Calculated properties

HSE06 gives a neutral As-on-In antisite (next to 1 As and 3 P) in In2Ga3PAs4 in Cm (30-atom cell) (remark: doubtful) a M_tot per cell of 0.005 μ_B.

PBE gives neutral fluorine in an interstitial position (F_i) in trirutile Fe2TeO6 (vs. pure elements, 36 atoms/cell) (remark: not the ground state) a formation energy E_f of 0.9 eV.

TPSS predicts that a two-dimensional crystal of 2H-SnS2 (3 layers thick) has an electron affinity (EA) of 5.2 eV. Measurements on SnS2 (P-3m1) find an electron affinity of 4.16 eV (single crystal, 300 K, slight surface contamination, possible band bending, XPS and IPES).

PET-MAD-S 1.6 (machine-learned potential) gives the (11-20) surface plane of Ga2AlP2As in P3m1 (film thickness 3.9 Å) a specific surface energy of 0.7 J m-2.

r2SCAN+rVV10 gives a two-dimensional crystal of TiVP2Te6 in C2 (1L) an electronic DOS in a window of about ±0.2 eV centered on the Fermi energy of 0.273 states/eV per atom, a spin polarization near the Fermi level of -12.43 % and a maximum local spin moment of 2.340 μ_B.

SevenNet-l3i5 (machine-learned potential) predicts that the (11-20) surface plane of CoAg in R-3m (film thickness 6.7 Å) has a specific surface energy of 1.2 J m-2.

r2SCAN predicts that an indium-for-silicon substitution (In_Si) (site 5 of 5) in W3GeSi5 in Cm (substituted fraction x = 1/15) (remark: doubtful: it includes the strain energy of another functional's geometry) has a substitution energy E_sub of 2.3 eV.

PET-MAD-S 1.6 (machine-learned potential) predicts that ordered Sn0.125Si0.875 in Fmm2 has a volume of 22 Å3/atom.

PBEsol predicts that a neutral Pt-on-Se antisite in PtSeTe in P3m1 (27-atom cell) has a mean outward NN displacement Δr around the defect of -0.026 Å and a maximum host-atom displacement of 0.165 Å.

PBE predicts that the (10-10) surface of hcp Ni in P63/mmc (12.9 Å film) has a work function Φ of 4.9 eV. Experimentally, Ni (Fm-3m) has a work function of 5.2 eV.

PBE+D3(BJ) gives a nitrogen-for-selenium substitution (N_Se) in ZrSeTe in P-3m1 (substituted fraction x = 1/8) an electronic DOS in a window of about ±0.4 eV centered on the Fermi energy of 0.272 states/eV per atom.

SevenNet-0 (machine-learned potential) gives a neutral vacancy on the nitrogen sublattice (V_N) in willemite-II Si3N4 (supercell size: 28 atoms, chemical potential limit: N-rich) a formation energy E_f of 5.1 eV.